{"formula": "ZnPt9La2", "sg": "No. 65", "xc": "r2SCAN", "plasma energy [eV]": 3.53, "RMS Fermi velocity [×10⁵ m/s]": 4.65, "ρ0λ product [×10⁻¹⁶ Ω m²]": 19.1, "minimum plasma frequency [eV]": 3.31, "largest principal value of ωp [eV]": 3.65, "ρλ along the most favorable axis [×10⁻¹⁶ Ω m²]": 17.8}
{"formula": "AlAu5Mg4", "sg": "No. 123", "xc": "r2SCAN", "plasma energy [eV]": 7.86, "RMS Fermi velocity [×10⁵ m/s]": 12.4, "ρ0λ product [×10⁻¹⁶ Ω m²]": 10.2, "minimum plasma frequency [eV]": 7.05, "largest principal value of ωp [eV]": 8.23, "ρλ along the most favorable axis [×10⁻¹⁶ Ω m²]": 9.38}
{"formula": "La3Au2", "sg": "P4/mbm", "xc": "r2SCAN", "plasma energy [eV]": 2.76, "RMS Fermi velocity [×10⁵ m/s]": 2.84, "ρ0λ product [×10⁻¹⁶ Ω m²]": 19.6, "minimum plasma frequency [eV]": 2.71, "largest principal value of ωp [eV]": 2.86, "ρλ along the most favorable axis [×10⁻¹⁶ Ω m²]": 18.7}
{"formula": "Rh5Zr2Sb", "sg": "No. 55", "xc": "r2SCAN", "plasma energy [eV]": 0.73, "RMS Fermi velocity [×10⁵ m/s]": 2.85, "ρ0λ product [×10⁻¹⁶ Ω m²]": 293, "minimum plasma frequency [eV]": 0.60, "largest principal value of ωp [eV]": 0.91, "ρλ along the most favorable axis [×10⁻¹⁶ Ω m²]": 206}
{"formula": "Zn9Ni3Zr", "sg": "No. 12", "xc": "r2SCAN", "plasma energy [eV]": 3.63, "RMS Fermi velocity [×10⁵ m/s]": 4.34, "ρ0λ product [×10⁻¹⁶ Ω m²]": 17.3, "minimum plasma frequency [eV]": 3.46, "largest principal value of ωp [eV]": 3.95, "ρλ along the most favorable axis [×10⁻¹⁶ Ω m²]": 15.1}
{"formula": "Zn2YLaGe2", "sg": "No. 194", "xc": "r2SCAN", "plasma energy [eV]": 2.29, "RMS Fermi velocity [×10⁵ m/s]": 3.25, "ρ0λ product [×10⁻¹⁶ Ω m²]": 33.5, "minimum plasma frequency [eV]": 1.84, "largest principal value of ωp [eV]": 2.49, "ρλ along the most favorable axis [×10⁻¹⁶ Ω m²]": 28.1}
{"formula": "ZnIr2Si", "sg": "No. 225", "xc": "r2SCAN", "plasma energy [eV]": 5.12, "RMS Fermi velocity [×10⁵ m/s]": 6.85, "ρ0λ product [×10⁻¹⁶ Ω m²]": 17.0}
{"formula": "Pt9Pd2Sb", "sg": "No. 123", "xc": "r2SCAN", "plasma energy [eV]": 3.67, "RMS Fermi velocity [×10⁵ m/s]": 2.47, "ρ0λ product [×10⁻¹⁶ Ω m²]": 10.6, "minimum plasma frequency [eV]": 2.75, "largest principal value of ωp [eV]": 4.05, "ρλ along the most favorable axis [×10⁻¹⁶ Ω m²]": 9.13}
{"formula": "ZnCu4Ca2Si3", "sg": "No. 115", "xc": "r2SCAN", "plasma energy [eV]": 5.60, "RMS Fermi velocity [×10⁵ m/s]": 7.06, "ρ0λ product [×10⁻¹⁶ Ω m²]": 12.1, "minimum plasma frequency [eV]": 5.39, "largest principal value of ωp [eV]": 5.70, "ρλ along the most favorable axis [×10⁻¹⁶ Ω m²]": 11.0}
{"formula": "Ga3Ni20B6", "sg": "No. 225", "xc": "r2SCAN", "plasma energy [eV]": 3.01, "RMS Fermi velocity [×10⁵ m/s]": 2.81, "ρ0λ product [×10⁻¹⁶ Ω m²]": 16.4}
{"formula": "RhNi4Fe", "sg": "No. 191", "xc": "r2SCAN", "plasma energy [eV]": 4.58, "RMS Fermi velocity [×10⁵ m/s]": 3.76, "ρ0λ product [×10⁻¹⁶ Ω m²]": 11.3, "minimum plasma frequency [eV]": 4.32, "largest principal value of ωp [eV]": 5.04, "ρλ along the most favorable axis [×10⁻¹⁶ Ω m²]": 10.3}
{"formula": "GaNi8", "sg": "No. 139", "xc": "r2SCAN", "plasma energy [eV]": 5.61, "RMS Fermi velocity [×10⁵ m/s]": 3.83, "ρ0λ product [×10⁻¹⁶ Ω m²]": 7.39, "minimum plasma frequency [eV]": 5.58, "largest principal value of ωp [eV]": 5.66, "ρλ along the most favorable axis [×10⁻¹⁶ Ω m²]": 7.23}
{"formula": "GaHfSi", "sg": "No. 63", "xc": "r2SCAN", "plasma energy [eV]": 5.12, "RMS Fermi velocity [×10⁵ m/s]": 6.86, "ρ0λ product [×10⁻¹⁶ Ω m²]": 14.0, "minimum plasma frequency [eV]": 4.16, "largest principal value of ωp [eV]": 5.57, "ρλ along the most favorable axis [×10⁻¹⁶ Ω m²]": 11.6}
{"formula": "hexagonal Laves phase Mg2Ho", "xc": "r2SCAN", "plasma energy [eV]": 3.32, "RMS Fermi velocity [×10⁵ m/s]": 3.52, "ρ0λ product [×10⁻¹⁶ Ω m²]": 16.4, "minimum plasma frequency [eV]": 3.12, "largest principal value of ωp [eV]": 3.41, "ρλ along the most favorable axis [×10⁻¹⁶ Ω m²]": 15.6}
{"formula": "PtRh6Mo2", "sg": "No. 69", "xc": "r2SCAN", "plasma energy [eV]": 4.82, "RMS Fermi velocity [×10⁵ m/s]": 3.58, "ρ0λ product [×10⁻¹⁶ Ω m²]": 8.70, "minimum plasma frequency [eV]": 3.86, "largest principal value of ωp [eV]": 5.62, "ρλ along the most favorable axis [×10⁻¹⁶ Ω m²]": 6.54}
{"formula": "RuNb5Ta2", "sg": "No. 55", "xc": "r2SCAN", "plasma energy [eV]": 6.36, "RMS Fermi velocity [×10⁵ m/s]": 5.48, "ρ0λ product [×10⁻¹⁶ Ω m²]": 7.22, "minimum plasma frequency [eV]": 5.12, "largest principal value of ωp [eV]": 6.92, "ρλ along the most favorable axis [×10⁻¹⁶ Ω m²]": 5.94}
{"formula": "VTi", "sg": "No. 129", "xc": "r2SCAN", "plasma energy [eV]": 3.82, "RMS Fermi velocity [×10⁵ m/s]": 2.43, "ρ0λ product [×10⁻¹⁶ Ω m²]": 9.28, "minimum plasma frequency [eV]": 3.71, "largest principal value of ωp [eV]": 3.86, "ρλ along the most favorable axis [×10⁻¹⁶ Ω m²]": 8.75}
{"formula": "AgPt8Y3", "sg": "No. 160", "xc": "r2SCAN", "plasma energy [eV]": 4.00, "RMS Fermi velocity [×10⁵ m/s]": 4.75, "ρ0λ product [×10⁻¹⁶ Ω m²]": 15.3, "minimum plasma frequency [eV]": 3.93, "largest principal value of ωp [eV]": 4.13, "ρλ along the most favorable axis [×10⁻¹⁶ Ω m²]": 15.1}
{"formula": "Rh4Mg3Ge", "sg": "No. 139", "xc": "r2SCAN", "plasma energy [eV]": 5.75, "RMS Fermi velocity [×10⁵ m/s]": 7.57, "ρ0λ product [×10⁻¹⁶ Ω m²]": 11.9, "minimum plasma frequency [eV]": 5.35, "largest principal value of ωp [eV]": 5.93, "ρλ along the most favorable axis [×10⁻¹⁶ Ω m²]": 11.0}
{"formula": "CuRh2", "sg": "No. 164", "xc": "r2SCAN", "plasma energy [eV]": 7.06, "RMS Fermi velocity [×10⁵ m/s]": 5.19, "ρ0λ product [×10⁻¹⁶ Ω m²]": 5.67, "minimum plasma frequency [eV]": 6.29, "largest principal value of ωp [eV]": 7.42, "ρλ along the most favorable axis [×10⁻¹⁶ Ω m²]": 5.26}
{"formula": "CeNi4Cd", "sg": "F-43m", "xc": "r2SCAN", "plasma energy [eV]": 1.48, "RMS Fermi velocity [×10⁵ m/s]": 1.93, "ρ0λ product [×10⁻¹⁶ Ω m²]": 45.7, "transport spin polarization [%]": -26}
{"formula": "ZnMg11La", "sg": "No. 12", "xc": "r2SCAN", "plasma energy [eV]": 4.19, "RMS Fermi velocity [×10⁵ m/s]": 6.66, "ρ0λ product [×10⁻¹⁶ Ω m²]": 20.3, "minimum plasma frequency [eV]": 3.43, "largest principal value of ωp [eV]": 5.33, "ρλ along the most favorable axis [×10⁻¹⁶ Ω m²]": 13.5}
{"formula": "ScRh4B4", "sg": "P42/nmc", "xc": "r2SCAN", "plasma energy [eV]": 3.62, "RMS Fermi velocity [×10⁵ m/s]": 3.38, "ρ0λ product [×10⁻¹⁶ Ω m²]": 13.9, "minimum plasma frequency [eV]": 3.21, "largest principal value of ωp [eV]": 3.81, "ρλ along the most favorable axis [×10⁻¹⁶ Ω m²]": 13.2}
{"formula": "Rh6SrGe4", "sg": "No. 187", "xc": "r2SCAN", "plasma energy [eV]": 3.09, "RMS Fermi velocity [×10⁵ m/s]": 3.92, "ρ0λ product [×10⁻¹⁶ Ω m²]": 22.2, "minimum plasma frequency [eV]": 2.97, "largest principal value of ωp [eV]": 3.32, "ρλ along the most favorable axis [×10⁻¹⁶ Ω m²]": 20.3}
{"formula": "Bi6In12Sr", "sg": "No. 148", "xc": "r²SCAN+rVV10", "plasma energy [eV]": 3.70, "RMS Fermi velocity [×10⁵ m/s]": 5.67, "ρ0λ product [×10⁻¹⁶ Ω m²]": 21.7, "minimum plasma frequency [eV]": 3.64, "largest principal value of ωp [eV]": 3.81, "ρλ along the most favorable axis [×10⁻¹⁶ Ω m²]": 20.7}
{"formula": "Sc8CN3", "sg": "No. 166", "xc": "r2SCAN", "plasma energy [eV]": 3.32, "RMS Fermi velocity [×10⁵ m/s]": 3.47, "ρ0λ product [×10⁻¹⁶ Ω m²]": 15.6, "minimum plasma frequency [eV]": 1.81, "largest principal value of ωp [eV]": 3.86, "ρλ along the most favorable axis [×10⁻¹⁶ Ω m²]": 11.5}
{"formula": "V4CP2N", "sg": "P-3m1", "xc": "r2SCAN", "plasma energy [eV]": 4.09, "RMS Fermi velocity [×10⁵ m/s]": 3.51, "ρ0λ product [×10⁻¹⁶ Ω m²]": 11.0, "minimum plasma frequency [eV]": 4.07, "largest principal value of ωp [eV]": 4.10, "ρλ along the most favorable axis [×10⁻¹⁶ Ω m²]": 10.4}
{"formula": "Ru6CoV5", "sg": "No. 65", "xc": "r2SCAN", "plasma energy [eV]": 3.82, "RMS Fermi velocity [×10⁵ m/s]": 3.22, "ρ0λ product [×10⁻¹⁶ Ω m²]": 12.0, "minimum plasma frequency [eV]": 3.32, "largest principal value of ωp [eV]": 4.14, "ρλ along the most favorable axis [×10⁻¹⁶ Ω m²]": 10.2}
{"formula": "Ti2NbP", "sg": "Pnma", "xc": "r2SCAN", "plasma energy [eV]": 2.41, "RMS Fermi velocity [×10⁵ m/s]": 2.42, "ρ0λ product [×10⁻¹⁶ Ω m²]": 21.7, "minimum plasma frequency [eV]": 2.38, "largest principal value of ωp [eV]": 2.42, "ρλ along the most favorable axis [×10⁻¹⁶ Ω m²]": 21.0}
{"formula": "In3Co2Y3", "sg": "No. 38", "xc": "r2SCAN", "plasma energy [eV]": 2.40, "RMS Fermi velocity [×10⁵ m/s]": 2.82, "ρ0λ product [×10⁻¹⁶ Ω m²]": 28.0, "minimum plasma frequency [eV]": 1.62, "largest principal value of ωp [eV]": 3.41, "ρλ along the most favorable axis [×10⁻¹⁶ Ω m²]": 15.8}
{"formula": "Pd3MnTi8", "sg": "No. 123", "xc": "r2SCAN", "plasma energy [eV]": 3.67, "RMS Fermi velocity [×10⁵ m/s]": 3.18, "ρ0λ product [×10⁻¹⁶ Ω m²]": 12.1, "minimum plasma frequency [eV]": 1.48, "largest principal value of ωp [eV]": 4.37, "ρλ along the most favorable axis [×10⁻¹⁶ Ω m²]": 8.56}
{"formula": "Sr2ZnGe3", "sg": "Fmmm", "xc": "r2SCAN", "plasma energy [eV]": 3.62, "RMS Fermi velocity [×10⁵ m/s]": 5.78, "ρ0λ product [×10⁻¹⁶ Ω m²]": 23.7, "minimum plasma frequency [eV]": 1.81, "largest principal value of ωp [eV]": 4.57, "ρλ along the most favorable axis [×10⁻¹⁶ Ω m²]": 15.8}